{"compound": "δ-manganese orthogermanate", "method": "HSE", "remark": "without scattering by spins", "lattice thermal conductivity κ_a at 300 K (Boltzmann transport, HSE06 hybrid functional) [W/m·K]": 6.80, "lattice thermal conductivity along the b axis at 300 K from the Boltzmann transport equation with HSE06 [W/m·K]": 5.51, "component of the lattice thermal conductivity tensor along c at 300 K (DFT-HSE06, BTE) [W/m·K]": 11.19, "mean phonon thermal conductivity κ_ph at 300 K for isotopically pure material (Boltzmann transport, HSE06) [W/m·K]": 7.88, "largest principal value of the lattice thermal conductivity tensor at 300 K (HSE06, phonon BTE) [W/m·K]": 11.19}
{"compound": "Cu5ZnO8", "space_group": "I-4m2, #119", "method": "HSE", "remark": "without scattering by spins", "lattice thermal conductivity κ_a at 300 K (Boltzmann transport, HSE06 hybrid functional) [W/m·K]": 11.80, "lattice thermal conductivity along the b axis at 300 K from the Boltzmann transport equation with HSE06 [W/m·K]": 11.80, "component of the lattice thermal conductivity tensor along c at 300 K (DFT-HSE06, BTE) [W/m·K]": 9.01, "mean phonon thermal conductivity κ_ph at 300 K for isotopically pure material (Boltzmann transport, HSE06) [W/m·K]": 11.02, "largest principal value of the lattice thermal conductivity tensor at 300 K (HSE06, phonon BTE) [W/m·K]": 11.80}
{"compound": "lead metaniobate", "space_group": "C2/c, #15", "method": "HSE", "lattice thermal conductivity κ_a at 300 K (Boltzmann transport, HSE06 hybrid functional) [W/m·K]": 2.27, "lattice thermal conductivity along the b axis at 300 K from the Boltzmann transport equation with HSE06 [W/m·K]": 2.76, "component of the lattice thermal conductivity tensor along c at 300 K (DFT-HSE06, BTE) [W/m·K]": 3.22, "thermal-conductivity-weighted median phonon mean free path at 300 K from HSE06 BTE calculations [nm]": 14.3, "mean phonon thermal conductivity κ_ph at 300 K for isotopically pure material (Boltzmann transport, HSE06) [W/m·K]": 2.76, "proportion of heat-carrying phonon scattering due to 4-phonon interactions at 300 K (Peierls-Boltzmann equation, HSE06 hybrid functional) [%]": 9.4}